Simulation summary

* Si(110), with one H on each top Si atom, reaction Si-H* + PCl3 → Si-Cl* + PHCl2, 1.25 nm² cell, gas at 10 Pa: transition-state theory on optB88-vdW//r²SCAN+rVV10 (remark: r2SCAN+rVV10 missed its lab check on sticking probabilities) Arrhenius activation energy of the reaction from the adsorbed state (250 °C) 1.82 eV, log10 of the rate constant of the reaction from the adsorbed state in s⁻¹ (250 °C) -5.4, log10 of the reverse rate constant in s⁻¹ (250 °C) -10.3, log10 of the reaction probability per collision (250 °C) -18.4
* OH-terminated amorphous SiO2 (4.1 OH nm⁻²), reaction O-H* + Hf(NMe2)4 → O-Hf(NMe2)3* + HNMe2 (Hf(NMe2)4 = tetrakis(dimethylamido)hafnium) at a full inhibitor layer of acetic acid (bound by AcOH + OH* → C2H3O2* + H2O; 3.4 per nm²), less one molecule per cell,, 1.45 nm² surface unit cell, gas-phase pressure of 10 Pa: transition-state theory on rev-vdW-DF2//r²SCAN+rVV10 (remark: not checked against measurements; from a constrained structure, not a true saddle; one patch of a glass that a learned potential made; the slab has a lower form; with estimated vibrations) Arrhenius activation energy of the reaction from the adsorbed state (250 °C) 0.04 eV, log10 of the rate constant of the reaction from the adsorbed state in s⁻¹ (250 °C) 12.7, log10 of the reverse rate constant in s⁻¹ (250 °C) -0.1, log10 of the reaction probability per collision (250 °C) -3.2
* OH-terminated amorphous HfO2 (6.7 OH nm⁻²), reaction O-H* + Ru(EtCp)2 → O-Ru(EtCp)* + EtCpH (Ru(EtCp)2 = bis(ethylcyclopentadienyl)ruthenium) at a full inhibitor layer of bis(dimethylamino)dimethylsilane (bound by SiMe2(NMe2)2 + H* → SiC4H12N* + C2H7N; 1.7 per nm²), 1.19 nm² surface unit cell, gas-phase pressure of 10 Pa: transition-state theory on rev-vdW-DF2//r²SCAN+rVV10 (remark: not checked against measurements; a surface atom is drawn up, over an unknown barrier; an unconfirmed saddle; one patch of a glass that a learned potential made; with estimated vibrations) Arrhenius activation energy of the reaction from the adsorbed state (250 °C) 3.65 eV, log10 of the rate constant of the reaction from the adsorbed state in s⁻¹ (250 °C) -22.7, log10 of the reverse rate constant in s⁻¹ (250 °C) 7.8, log10 of the reaction probability per collision (250 °C) -35.5
* pristine W(110), reaction HfCp(NMe2)3 → C11H22HfN3* + H* (by C-H scission; HfCp(NMe2)3 = (cyclopentadienyl)tris(dimethylamido)hafnium), 1.13 nm² surface unit cell, gas-phase pressure of 10 Pa: transition-state theory on rev-vdW-DF2//r²SCAN+rVV10 (remark: this method missed its lab check on sticking probabilities; crowded by its periodic images; the adsorbed molecule has a nearly broken bond) Arrhenius activation energy of the reaction from the adsorbed state (250 °C) 0.81 eV, log10 of the rate constant of the reaction from the adsorbed state in s⁻¹ (250 °C) 3.0
* amorphous Ta2O5 with 4.7 OH per nm², reaction MoCl5 → MoCl4* + Cl* at a full inhibitor layer of acetylacetone (enol) (bound by Hacac + OH* → C5H7O2* + H2O; 3.1 per nm²), 1.27 nm² cell, gas at 10 Pa: transition-state theory on HSE06-D3(BJ)//r²SCAN+rVV10 (remark: not checked against measurements; from a constrained structure, not a true saddle; one patch of a glass that a learned potential made; other bonds change too; the slab has a lower form; with estimated vibrations) Arrhenius activation energy of the reaction from the adsorbed state (400 °C) 0.50 eV, log10 of the rate constant of the reaction from the adsorbed state in s⁻¹ (400 °C) 9.4, log10 of the forward rate per site in s⁻¹, ignoring the reverse reaction (400 °C) 3.6
* pristine Cu(111), reaction Hf(OtBu)4 → Hf(OtBu)3* + OtBu* (Hf(OtBu)4 = tetrakis(tert-butoxo)hafnium) at a full inhibitor layer of butanethiol (bound by BuSH → C4H9S* + ½ H2; 6.1 per nm²), 1.48 nm² surface unit cell, gas-phase pressure of 10 Pa: transition-state theory on rev-vdW-DF2//r²SCAN+rVV10 (remark: not checked against measurements; a higher saddle may lie on the way; a surface atom is drawn up, over an unknown barrier; an inhibitor lifts off the surface, over an unknown barrier; an unconfirmed saddle; includes a rearrangement of the surface; the inhibitors move aside, over an unknown barrier; with estimated vibrations) Arrhenius activation energy of the reaction from the adsorbed state (250 °C) 2.35 eV, log10 of the rate constant of the reaction from the adsorbed state in s⁻¹ (250 °C) -10.0, log10 of the forward rate per site in s⁻¹, ignoring the reverse reaction (250 °C) -23.0
* OH-terminated amorphous Al2O3 (7.2 OH nm⁻²), reaction O-H* + ZnEt2 → O-ZnEt* + C2H6 (ZnEt2 = diethylzinc), 1.11 nm² surface unit cell, gas-phase pressure of 10 Pa: transition-state theory on r²SCAN+rVV10 (remark: this method missed its lab check on sticking probabilities; one patch of a glass that a learned potential made; the slab has a lower form) Arrhenius activation energy of the reaction from the adsorbed state (250 °C) 0.32 eV, log10 of the prefactor of the reaction from the adsorbed state in s⁻¹ (250 °C) 12.0, log10 of the rate constant of the reaction from the adsorbed state in s⁻¹ (250 °C) 8.9, log10 of the reverse rate constant in s⁻¹ (250 °C) -3.2, log10 of the reaction probability per collision (250 °C) 0.0
* amorphous Si3N4 film surface with NH2 and NH site densities of 4.3 and 4.3 nm⁻², respectively, reaction [C2H2N3]* + HfCl4 → Cl* + [C2H2N3]HfCl3 at a full inhibitor layer of 1,2,4-triazole (bound by triazole + NH2* → C2H2N3* + NH3; 3.4 per nm²), less one molecule per cell,, 1.16 nm² surface unit cell, gas-phase pressure of 10 Pa: transition-state theory on r²SCAN+rVV10 (remark: not checked against measurements; from a constrained structure, not a true saddle; its edge-sharing tetrahedra may be unusually reactive; one patch of a glass that a learned potential made; the slab has a lower form; with estimated vibrations) Arrhenius activation energy of the reaction from the adsorbed state (250 °C) 2.35 eV, log10 of the prefactor of the reaction from the adsorbed state in s⁻¹ (250 °C) 13.1, log10 of the rate constant of the reaction from the adsorbed state in s⁻¹ (250 °C) -9.5, log10 of the reverse rate constant in s⁻¹ (250 °C) 4.1, log10 of the reaction probability per collision (250 °C) -6.5
* hydroxylated m-ZrO2(-111) surface (4.5 bridging OH/nm²), reaction O-H* + Hf(NMe2)4 → O-Hf(NMe2)3* + HNMe2 (Hf(NMe2)4 = tetrakis(dimethylamido)hafnium), 1.33 nm² surface unit cell, gas-phase pressure of 10 Pa: transition-state theory on ωB97M-V//r²SCAN+rVV10 (remark: r2SCAN+rVV10 missed its lab check on sticking probabilities; includes a rearrangement of the surface) Arrhenius activation energy of the reaction from the adsorbed state (250 °C) 0.56 eV, log10 of the rate constant of the reaction from the adsorbed state in s⁻¹ (250 °C) 7.9
* pristine Mo(110), reaction Zr(NMe2)4 → C8H23N4Zr* + H* (by C-H scission; Zr(NMe2)4 = tetrakis(dimethylamido)zirconium), 1.12 nm² surface unit cell, gas-phase pressure of 10 Pa: transition-state theory on rev-vdW-DF2//r²SCAN+rVV10 (remark: this method missed its lab check on sticking probabilities; crowded by its periodic images; with estimated vibrations) Arrhenius activation energy of the reaction from the adsorbed state (250 °C) 0.30 eV, log10 of the rate constant of the reaction from the adsorbed state in s⁻¹ (250 °C) 10.3, log10 of the reverse rate constant in s⁻¹ (250 °C) 1.3, log10 of the reaction probability per collision (250 °C) 0.0
* OH-terminated amorphous TiO2 (4.1 OH nm⁻²), reaction O-H* + Ru(tmm)(CO)3 → O-Ru(CO)3(tmm·H)* (Ru(tmm)(CO)3 = tricarbonyl(trimethylenemethane)ruthenium) at a full inhibitor layer of ethanol (bound by EtOH + OH* → C2H5O* + H2O; 4.1 per nm²), less one molecule per cell,, 1.46 nm² surface unit cell, gas-phase pressure of 10 Pa: transition-state theory on optB88-vdW//r²SCAN+rVV10 (remark: not checked against measurements; one patch of a glass that a learned potential made; with estimated vibrations) Arrhenius activation energy of the reaction from the adsorbed state (250 °C) 1.26 eV, log10 of the rate constant of the reaction from the adsorbed state in s⁻¹ (250 °C) 0.4, log10 of the reverse rate constant in s⁻¹ (250 °C) 2.7, log10 of the forward rate per site in s⁻¹, ignoring the reverse reaction (250 °C) -6.3
* clean TiN(100), reaction [C5H7O2]* + Ru(EtCp)2 → EtCp* + [C5H7O2]Ru(EtCp)* (Ru(EtCp)2 = bis(ethylcyclopentadienyl)ruthenium) at a full inhibitor layer of acetylacetone (enol) (bound by Hacac → C5H7O2* + ½ H2; 3.4 per nm²), 1.78 nm² surface unit cell, gas-phase pressure of 10 Pa: transition-state theory on optB88-vdW//r²SCAN+rVV10 (remark: not checked against measurements; a structure isn't fully relaxed; a surface atom is drawn up, over an unknown barrier; from a constrained structure, not a true saddle; its electronic state is in doubt; with estimated vibrations) Arrhenius activation energy of the reaction from the adsorbed state (250 °C) 7.69 eV, log10 of the rate constant of the reaction from the adsorbed state in s⁻¹ (250 °C) -60.6, log10 of the reaction probability per collision (250 °C) -72.4
* pristine Ru(0001), reaction Ru(EtCp)(dmpd) → C14H19Ru* + H* (by C-H scission; Ru(EtCp)(dmpd) = (2,4-dimethylpentadienyl)(ethylcyclopentadienyl)ruthenium) at a full inhibitor layer of 3-hexyne (bound by hexyne → C6H9* + ½ H2; 3.2 per nm²), 1.57 nm² surface unit cell, gas-phase pressure of 10 Pa: transition-state theory on optB88-vdW//r²SCAN+rVV10 (remark: not checked against measurements; with estimated vibrations) Arrhenius activation energy of the reaction from the adsorbed state (250 °C) 2.24 eV, log10 of the rate constant of the reaction from the adsorbed state in s⁻¹ (250 °C) -7.6, log10 of the reaction probability per collision (250 °C) -19.1
* clean (001) surface of C54-TiSi2, reaction SiMe2(NMe2)2 → SiMe2(NMe2)* + NMe2* (with further changes of bonds; SiMe2(NMe2)2 = bis(dimethylamino)dimethylsilane), 1.57 nm² surface unit cell, gas-phase pressure of 10 Pa: transition-state theory on rev-vdW-DF2//r²SCAN+rVV10 (remark: this method missed its lab check on sticking probabilities; a lower path may exist; other bonds change too; the slab has a lower form) Arrhenius activation energy of the reaction from the adsorbed state (250 °C) 0.36 eV, log10 of the rate constant of the reaction from the adsorbed state in s⁻¹ (250 °C) 7.8, log10 of the reverse rate constant in s⁻¹ (250 °C) 1.4, log10 of the forward rate per site in s⁻¹, ignoring the reverse reaction (250 °C) 3.2